Calculated properties

[MACE-MPA-0 (machine-learned potential)] MgScGaO4 in R3m, (11-20) surface, 6.6 Å film: surface energy per unit area = 1.07 J/m^2
[DFT-PBE] monoclinic ordered Hf0.25Ti0.75N in No. 12, (010)-oriented surface, film 6.1 angstroms in thickness: surface energy per unit area = 2.71 J/m^2
[MACE-MPA-0 (machine-learned potential)] MnP-type nickel monosilicide, (110)-oriented surface, film 7.0 angstroms in thickness: surface energy per unit area = 1.85 J/m^2
[MACE-MPA-0 (machine-learned potential)] B27 iron monoboride, (001)-oriented surface, film 7.9 angstroms in thickness: surface energy per unit area = 2.82 J/m^2
[EAM (force field)] tetragonal CoNi4Al5 in No. 83, (110)-oriented surface, film 9.1 angstroms in thickness: surface energy per unit area = 2.49 J/m^2
[CHGNet 0.3.0 (machine-learned potential)] tetragonal SrCu2Sb2 in No. 129, (100)-oriented surface, film 4.5 angstroms in thickness: surface energy per unit area = 0.31 J/m^2
[DFT-PBEsol] orthorhombic TaNbAsP in No. 44, (010)-oriented surface, film 6.8 angstroms in thickness: surface energy per unit area = 2.71 J/m^2
[PET-OMat-S (machine-learned potential)] tetragonal ordered Sn0.5Ge1.5Pb in No. 119, (100)-oriented surface, film 4.5 angstroms in thickness: surface energy per unit area = 0.46 J/m^2
[MACE-MPA-0 (machine-learned potential)] AgCuGeSe3 in Cm, (010) surface, 4.1 Å film: surface energy per unit area = 0.19 J/m^2
[DFT-PBEsol] rhombohedral lithium iron dioxide in No. 166, (11-20)-oriented surface, film 5.6 angstroms in thickness: surface energy per unit area = 1.41 J/m^2
[revTPSS] tetragonal RhTaO4 in No. 109, (110)-oriented surface, film 7.1 angstroms in thickness (remark: doubtful: it includes the strain energy of another functional's geometry): surface energy per unit area = 1.39 J/m^2
[PET-OMat-S+D3(BJ) (machine-learned potential)] alpha-PbO2-type titanium(IV) oxide, (001)-oriented surface, film 4.9 angstroms in thickness: surface energy per unit area = 1.20 J/m^2 [experiment: TiO2 (rutile, P42/mnm): mean surface energy 2.2 J/m² (calorimetry)]